Calculated properties

Within DFT-r2SCAN, orthorhombic F6O4P2Te (Fdd2, no. 43) is found to have a mass per unit volume of 2.78 g/cc, a formation energy ΔEcp relative to the most competing phases of -8 meV/atom and an E_coh of 4.32 eV/atom.
Within r²SCAN+rVV10, ThMnSbN (P4/nmm) is found to have a volume of 21 Å³/atom.
orthorhombic CuNiYb2 (Amm2, no. 38) was studied in DFT-r2SCAN, where its mass per unit volume equals 9.50 g/cc, its formation energy ΔEcp relative to the most competing phases equals 6 meV/atom, its E_coh equals 3.39 eV/atom and its electronic density of states at the Fermi level N(EF) equals 1.06 per eV per atom.
cubic AgPbTe2 (Fd-3m, no. 227) was studied in r²SCAN+rVV10, where its mass per unit volume equals 8.30 g/cc, its formation energy ΔEcp relative to the most competing phases equals 60 meV/atom, its E_coh equals 3.03 eV/atom and its electronic density of states at the Fermi level N(EF) equals 0.56 per eV per atom.